surface reaction CH₃CH₂I* → C₂H₅* + I* on the (0001) face of ruthenium at an initial methylcyclopentadienyl (MeCp) coverage of 1.9 nm⁻², 1.59 nm² surface supercell
functional: RPBE//rev-vdW-DF2
remark: the clean surface's cell may differ in width; further bonds break past the saddle
change in transition-state energy from the clean surface, with both energies relative to the gas: 0.39 eV

Rh–acac bond scission in Rh(acac)(CO)₂* yielding Rh(CO)₂* + acac* on Rh(211) precovered by 5.6 Al per nm², 1.78 nm² cell, acac: acetylacetonate
functional: optB88-vdW//rev-vdW-DF2
remark: the same calculation in rev-vdW-DF2 missed its lab check on clean surfaces' barriers; the barrier may be too high, as the path starts above the reactants' lowest state; the clean surface's value is doubtful; further bonds break past the saddle
change in transition-state energy from the clean surface, with both energies relative to the gas: -0.19 eV

elementary step CH₃OH* ⟶ CH₂OH* + H* on an Ir(111) surface precovered with hexafluoroacetylacetonate at 1.9 nm⁻², 1.61 nm² cell, hfac: hexafluoroacetylacetonate
functional: r²SCAN+rVV10//rev-vdW-DF2
remark: the same calculation in rev-vdW-DF2 missed its lab check on clean surfaces' barriers; the clean surface's cell may differ in width
change in transition-state energy from the clean surface, with both energies relative to the gas: -0.09 eV

formation of Ni(PF₃)₃* and PF₃* from Ni(PF₃)₄* on the Ni/Si-terminated (111) facet of NiSi already carrying 2.6 Si adatoms per nm², 1.54 nm² surface supercell
functional: r²SCAN+rVV10//rev-vdW-DF2
remark: the same calculation in rev-vdW-DF2 missed its lab check on clean surfaces' barriers; the clean surface was searched harder than the layer; it binds differently on the clean surface
change in transition-state energy from the clean surface, with both energies relative to the gas: 0.24 eV